DFT results

When aqueous Zr-O scission with OH⁻ as the etching species (Zr(OH)3-OZr(OH)3 cluster for ZrO2) (3 more waters included explicitly, 1 mol dm⁻³ etchant, proceeds by hydrolysis) is calculated with LC-ωPBE-D3(BJ)/SMD//B3LYP-D4 (remark: this method missed its lab check; the change with temperature is unreliable; the metal has fewer neighbors than in many solids, so may react far more easily than its film; the metal may hold too few waters; ωB97M-V's barriers on metals are below measured ones; forms with a further bridge, which can be much lower, were left out), the log10 of the reaction rate per bond in 1/s from the Eyring equation at 80 °C with 1 M etchant is 5.3.
When the aqueous cleavage of the Si-N bond of Si(NHSiH3)2(OH)-NHSiH3 (a cluster model of silicon nitride) by water (3 further explicit waters, in pure water, direct path with no adduct) is calculated with r²SCAN-D4/SMD//B3LYP-D4 (remark: this method missed its lab check; the change with temperature is unreliable; ωB97M-V's Si-N barriers are far below those from measured etch rates), the log10(k_Eyring/s⁻¹) per bond at 80 °C in pure water is -2.1 and the log10(k_Eyring/s⁻¹) per bond at 160 °C in pure water is -0.9.
We ran PBE0-D3(BJ)/SMD//B3LYP-D4 on the aqueous oxidation of the Si-Si bond of SiH-Si across the dimer of a nine-atom cage cut from Si(100) and capped with H (a cluster model of silicon) by HO2⁻ (3 additional explicit water molecules, 1 M etchant, stepwise oxidation) (remark: this method missed its lab check; the change with temperature is unreliable) and found that its log10 of the reaction rate per bond in 1/s from the Eyring equation at 80 °C with 1 M etchant is 5.8.
When the aqueous-phase scission of the Si-C linkage by F⁻ in the Si(OH)3-CH3 cluster representing a low-κ organosilicate dielectric (3 additional explicit H₂O, etchant at 1 mol L⁻¹, associative reaction path) is calculated with r²SCAN-D4/SMD//B3LYP-D4 (remark: this method missed its lab check; the change with temperature is unreliable), the log10 of the reaction rate per bond in 1/s from the Eyring equation at 80 °C with 1 M etchant is -10.2.
We ran LC-ωPBE-D3(BJ)/SMD//B3LYP-D4 on the aqueous cleavage of the Ge-Ge bond of GeH2(GeH3)-GeH3 (a cluster model of germanium) by H2F3⁻ (3 further explicit waters, etchant at 1 mol/L, direct path with no adduct) (remark: this method missed its lab check; the change with temperature is unreliable; ωB97M-V's barriers for Ge and SiGe are far above those from measured etch rates) and found that its log10 of the reaction rate per bond in 1/s from the Eyring equation at 80 °C with 1 M etchant is -12.6.
We ran LC-ωPBE-D3(BJ)/SMD//B3LYP-D4 on the aqueous cleavage of the Si-H bond of Si(SiH3)3-H (a cluster model of silicon) by water (helped by F⁻) (3 further explicit waters, etchant at 1 mol/L, associative path) (remark: this method missed its lab check; the change with temperature is unreliable) and found that its log10 of the reaction rate per bond in 1/s from the Eyring equation at 80 °C with 1 M etchant is -9.7.
We ran DLPNO-CCSD(T)/CBS//B3LYP-D4 plus ωB97M-V/SMD solvation on the aqueous oxidation of the Si-H bond of Si(BH3⁻)(SiH3)(OH)-H (a cluster model of silicon with boron) by H2O2 (3 additional explicit water molecules, 1 M etchant, single-step oxidation) (remark: this method missed its lab check; the change with temperature is unreliable; B3LYP-D4 and ωB97M-V disagree, so the saddle may be misplaced) and found that its log10 of the reaction rate per bond in 1/s from the Eyring equation at 80 °C with 1 M etchant is -7.3.
When the aqueous cleavage of the Al-O bond of [Al(OH)3-OSi(OH)3]⁻ (a cluster model of a silicate of Al) by HF with H3O⁺ (extra explicit H2O: 3, etchant: 1 mol/L, preassociated, pathway: metal binds incoming ligand first) is calculated with r²SCAN-D4/SMD//B3LYP-D4 (remark: this method missed its lab check; the change with temperature is unreliable; the metal has fewer neighbors than in many solids, so may react far more easily than its film; the metal may hold too few waters; ωB97M-V's barriers on metals are below measured ones; forms with a further bridge, which can be much lower, were left out), the log10(k_Eyring/s⁻¹) per bond at 80 °C with 1 mol/L pre-associated etchant is 6.5.
We ran LC-ωPBE-D3(BJ)/SMD//B3LYP-D4 on the aqueous cleavage of the Si-H bond of SiH(SiH3)2-H (a cluster model of silicon) by acid hydrolysis with H3O⁺ (3 extra explicit H2O, [etchant] = 1 M, direct route, no adduct) (remark: this method missed its lab check; the change with temperature is unreliable; probably too high, as the hydronium must stay beside the bond) and found that its log10 of the reaction rate per bond in 1/s from the Eyring equation at 80 °C with 1 M etchant is -9.3 and its log10 of the reaction rate per bond in 1/s from the Eyring equation at 160 °C with 1 M etchant is -6.9.
When the aqueous cleavage of the Si-N bond of Si(NH2)2(OH)-NHSiH3 (a cluster model of silicon nitride) by H2F3⁻ (3 further explicit waters, etchant at 1 mol/L, associative path) is calculated with ωB97M-V/C-PCM//B3LYP-D4 (remark: this method missed its lab check; the change with temperature is unreliable; probably overstates the barrier, as another protonated group would leave first; ωB97M-V's Si-N barriers are far below those from measured etch rates), the log10 of the reaction rate per bond in 1/s from the Eyring equation at 80 °C with 1 M etchant is 4.9.
We ran ωB97M-V/C-PCM//B3LYP-D4 on the wet-etch step in which HF in water breaks the Ge-O bond of the GeO2 cluster model Ge(OH)F2-OGe(OH)3 (3 additional explicit H₂O, etchant at 1 mol L⁻¹, associative reaction path) (remark: this method missed its lab check; the change with temperature is unreliable) and found that its log10 of the reaction rate per bond in 1/s from the Eyring equation at 80 °C with 1 M etchant is 5.2.
When the Si–O bond-breaking reaction of water with SiF3-OSiH3 (a cluster mimicking SiO2) promoted by H2PO4⁻(aq) (3 additional explicit H₂O, etchant at 1 mol L⁻¹, associative reaction path) is calculated with r²SCAN-D4/SMD//B3LYP-D4 (remark: this method missed its lab check; the change with temperature is unreliable), the log10 of the reaction rate per bond in 1/s from the Eyring equation at 80 °C with 1 M etchant is 5.8 and the log10 of the reaction rate per bond in 1/s from the Eyring equation at 160 °C with 1 M etchant is 6.6.
We ran DLPNO-CCSD(T)/CBS//B3LYP-D4 plus ωB97M-V/SMD solvation on the oxidation of the Ge–Si bond in the SiGe cluster model GeH2(SiH3)-SiH3 by H2O2 in aqueous solution (3 additional explicit water molecules, 1 M etchant, stepwise oxidation) (remark: this method missed its lab check; the change with temperature is unreliable; ωB97M-V's barriers for Ge and SiGe are far above those from measured etch rates) and found that its log10 of the reaction rate per bond in 1/s from the Eyring equation at 80 °C with 1 M etchant is -8.6.
We ran LC-ωPBE-D3(BJ)/SMD//B3LYP-D4 on the aqueous cleavage of the Si-N bond of Si(OH)3-NH2 (a cluster model of silicon nitride) by OH⁻ with N(CH3)4⁺ (3 further explicit waters, etchant at 1 mol/L, its parts already together, associative path) (remark: this method missed its lab check; the change with temperature is unreliable; ωB97M-V's Si-N barriers are far below those from measured etch rates) and found that its log10(k_Eyring/s⁻¹) per bond at 80 °C with 1 mol/L pre-associated etchant is 4.9.
We ran ωB97M-V/C-PCM//B3LYP-D4 on the wet-etch step in which HCl in water breaks the Ge-O bond of the GeO2 cluster model Ge(OH)2F-OGe(OH)3 (3 extra explicit H2O, [preassociated etchant] = 1 M, associative mechanism) (remark: this method missed its lab check; the change with temperature is unreliable) and found that its log10(k_Eyring/s⁻¹) per bond at 80 °C with 1 mol/L pre-associated etchant is 7.8.
We ran PBE0-D3(BJ)/SMD//B3LYP-D4 on Si nitride Si-N scission by H3PO4 (SiF3-NHSiH3 cluster, aqueous phase) (3 additional explicit H₂O, etchant at 1 mol L⁻¹, associative reaction path) (remark: this method missed its lab check; the change with temperature is unreliable; ωB97M-V's Si-N barriers are far below those from measured etch rates) and found that its log10 of the reaction rate per bond in 1/s from the Eyring equation at 80 °C with 1 M etchant is 6.6 and its log10 of the reaction rate per bond in 1/s from the Eyring equation at 160 °C with 1 M etchant is 5.8.
When ethylenediamine-promoted aqueous Si-Si hydrolysis in Si(SiH3)2(OH)-SiH3 (Si cluster model) (3 additional explicit H₂O, etchant at 1 mol L⁻¹, associative reaction path) is calculated with r²SCAN-D4/SMD//B3LYP-D4 (remark: this method missed its lab check; the change with temperature is unreliable), the log10 of the reaction rate per bond in 1/s from the Eyring equation at 80 °C with 1 M etchant is 5.9.
We ran r²SCAN-D4/SMD//B3LYP-D4 on Hf-O bond breaking by H2O, with assistance from NH3, in the water-solvated Hf(OH)3-OHf(OH)3 cluster model of HfO2 (3 more waters included explicitly, 1 mol dm⁻³ etchant, proceeds by hydrolysis) (remark: this method missed its lab check; the change with temperature is unreliable; the metal has fewer neighbors than in many solids, so may react far more easily than its film; the metal may hold too few waters; ωB97M-V's barriers on metals are below measured ones; forms with a further bridge, which can be much lower, were left out) and found that its log10 of the reaction rate per bond in 1/s from the Eyring equation at 80 °C with 1 M etchant is 4.9.
We ran DLPNO-CCSD(T)/CBS//B3LYP-D4 plus ωB97M-V/SMD solvation on the aqueous cleavage of the Si-O bond of SiF2-O in the ring SiF2O(SiH2O) (a cluster model of strained SiO2) by acid hydrolysis with H3O⁺ (3 further explicit waters, etchant at 1 mol/L, associative path) (remark: this method missed its lab check; the change with temperature is unreliable; rough, as its top isn't a saddle; probably too high, as the hydronium must stay beside the bond) and found that its log10 of the reaction rate per bond in 1/s from the Eyring equation at 80 °C with 1 M etchant is 5.8 and its log10 of the reaction rate per bond in 1/s from the Eyring equation at 160 °C with 1 M etchant is 5.5.
We ran PBE0-D3(BJ)/SMD//B3LYP-D4 on the aqueous cleavage of the Si-N bond of Si(NH2)2(OH)-NHSiH3 (a cluster model of silicon nitride) by H3PO4 (3 further explicit waters, etchant at 1 mol/L, associative path) (remark: this method missed its lab check; the change with temperature is unreliable; probably overstates the barrier, as another protonated group would leave first; ωB97M-V's Si-N barriers are far below those from measured etch rates) and found that its log10 of the reaction rate per bond in 1/s from the Eyring equation at 80 °C with 1 M etchant is 5.3 and its log10 of the reaction rate per bond in 1/s from the Eyring equation at 160 °C with 1 M etchant is 6.6.
We ran LC-ωPBE-D3(BJ)/SMD//B3LYP-D4 on the aqueous cleavage of the Si-O bond of Si(OH)3-OPO(OH)2 (a cluster model of phosphosilicate glass) by F⁻ (3 additional explicit H₂O, etchant at 1 mol L⁻¹, associative reaction path) (remark: this method missed its lab check; the change with temperature is unreliable) and found that its log10 of the reaction rate per bond in 1/s from the Eyring equation at 80 °C with 1 M etchant is 8.4.
We ran ωB97M-V/C-PCM//B3LYP-D4 on the aqueous cleavage of the Ge-Ge bond of Ge(GeH3)(OH)2-GeH3 (a cluster model of germanium) by HF with acetic acid (3 extra explicit H2O, [preassociated etchant] = 1 M, associative mechanism) (remark: this method missed its lab check; the change with temperature is unreliable; ωB97M-V's barriers for Ge and SiGe are far above those from measured etch rates) and found that its log10(k_Eyring/s⁻¹) per bond at 80 °C with 1 mol/L pre-associated etchant is -10.2.
We ran ωB97M-V/C-PCM//B3LYP-D4 on aqueous Si–N bond cleavage by F⁻ at a SiH-NH corner site of the Si4(NH)6 cage model of silicon nitride (other corners H-terminated) (3 additional explicit H₂O, etchant at 1 mol L⁻¹, associative reaction path) (remark: this method missed its lab check; the change with temperature is unreliable; ωB97M-V's Si-N barriers are far below those from measured etch rates) and found that its log10 of the reaction rate per bond in 1/s from the Eyring equation at 80 °C with 1 M etchant is 2.9.
When Ge–O bond scission in GeCl(OH)2-OGeH3, a molecular model of GeO2, via acidic hydrolysis with H3O⁺ in water (3 additional explicit H₂O, etchant at 1 mol L⁻¹, associative reaction path) is calculated with LC-ωPBE-D3(BJ)/SMD//B3LYP-D4 (remark: this method missed its lab check; the change with temperature is unreliable), the log10 of the reaction rate per bond in 1/s from the Eyring equation at 80 °C with 1 M etchant is 2.5 and the log10 of the reaction rate per bond in 1/s from the Eyring equation at 160 °C with 1 M etchant is 2.5.
We ran r²SCAN-D4/SMD//B3LYP-D4 on the aqueous oxidation of the Ge-Ge bond of GeH2(GeH3)-GeH3 (a cluster model of germanium) by H2O2 with F⁻ (microsolvated by 3 additional waters, 1 M etchant with its components preassociated, oxidation in a single step) (remark: this method missed its lab check; the change with temperature is unreliable; ωB97M-V's barriers for Ge and SiGe are far above those from measured etch rates) and found that its log10(k_Eyring/s⁻¹) per bond at 80 °C with 1 mol/L pre-associated etchant is -4.5.
We ran PBE0-D3(BJ)/SMD//B3LYP-D4 on aqueous Ge-O scission with OH⁻ as the etching species (GeCl(OH)2-OGeH3 cluster for GeO2) (3 additional explicit H₂O, etchant at 1 mol L⁻¹, associative reaction path) (remark: this method missed its lab check; the change with temperature is unreliable) and found that its log10 of the reaction rate per bond in 1/s from the Eyring equation at 80 °C with 1 M etchant is 4.5.
We ran LC-ωPBE-D3(BJ)/SMD//B3LYP-D4 on Si–O bond cleavage in Si(OH)2F-OSi(OH)3 (SiO2 cluster model) by HF with HCl in aqueous solution (3 extra explicit H2O, [preassociated etchant] = 1 M, associative mechanism) (remark: this method missed its lab check; the change with temperature is unreliable) and found that its log10(k_Eyring/s⁻¹) per bond at 80 °C with 1 mol/L pre-associated etchant is 5.0.
We ran PBE0-D3(BJ)/SMD//B3LYP-D4 on Si-O bond breaking by H2O, with assistance from H3PO4, in the water-solvated Si(OH)2F-OSiH3 cluster model of SiO2 (3 additional explicit H₂O, etchant at 1 mol L⁻¹, associative reaction path) (remark: this method missed its lab check; the change with temperature is unreliable) and found that its log10 of the reaction rate per bond in 1/s from the Eyring equation at 80 °C with 1 M etchant is 3.2 and its log10 of the reaction rate per bond in 1/s from the Eyring equation at 160 °C with 1 M etchant is 3.1.
When the aqueous cleavage of the Si-As bond of SiH2(OH)-AsH2 (a cluster model of arsenic-doped silicon) by OH⁻ (3 additional explicit H₂O, etchant at 1 mol L⁻¹, associative reaction path) is calculated with PBE0-D3(BJ)/SMD//B3LYP-D4 (remark: this method missed its lab check; the change with temperature is unreliable), the log10 of the reaction rate per bond in 1/s from the Eyring equation at 80 °C with 1 M etchant is 4.2.
We ran PBE0-D3(BJ)/SMD//B3LYP-D4 on Ge(GeH3)2(OH)-H oxidation at the Ge-H bond (Ge cluster model, oxidant: AcOOH, solvent: water) (3 additional explicit water molecules, 1 M etchant, single-step oxidation) (remark: this method missed its lab check; the change with temperature is unreliable; B3LYP-D4 and ωB97M-V disagree, so the saddle may be misplaced; ωB97M-V's barriers for Ge and SiGe are far above those from measured etch rates) and found that its log10 of the reaction rate per bond in 1/s from the Eyring equation at 80 °C with 1 M etchant is -1.2.
When the aqueous cleavage of the Si-N bond of Si(NH2)F2-NH2 (a cluster model of silicon nitride) by acid hydrolysis with H3O⁺ (3 further explicit waters, etchant at 1 mol/L, associative path) is calculated with LC-ωPBE-D3(BJ)/SMD//B3LYP-D4 (remark: this method missed its lab check; the change with temperature is unreliable; another path, with a much lower barrier, may be taken instead; ωB97M-V's Si-N barriers are far below those from measured etch rates), the log10 of the reaction rate per bond in 1/s from the Eyring equation at 80 °C with 1 M etchant is 3.3 and the log10 of the reaction rate per bond in 1/s from the Eyring equation at 160 °C with 1 M etchant is 5.3.
We ran DLPNO-CCSD(T)/CBS//B3LYP-D4 plus ωB97M-V/SMD solvation on H2O2-mediated oxidation of the silicon model compound Si(SiH3)2F–H at the Si–H bond in aqueous solution (3 additional explicit water molecules, 1 M etchant, stepwise oxidation) (remark: this method missed its lab check; the change with temperature is unreliable) and found that its log10 of the reaction rate per bond in 1/s from the Eyring equation at 80 °C with 1 M etchant is -5.0.